First-principles data

[rev-vdW-DF2//r²SCAN+rVV10] (101) surface of α-cristobalite SiO2 with 4.9 Q³ silanols per nm², reaction O-GeMe3* + H → O-GeMe2* + CH4 (ligand's removal by a hydrogen atom; following O-H* + GeMe4 → O-GeMe3* + CH4; the grafted Ge is bonded to one O of the surface), 1.63 nm² supercell (remark: not checked against measurements): E(TS) − E(adsorbed reactants) = 0.39 eV, ΔE‡ relative to separated reactants = 0.36 eV, transition-state energy relative to the adsorbed products = 1.78 eV, overall barrier height including desorption, max(Ej − Ei) over all states i and later states j = 0.39 eV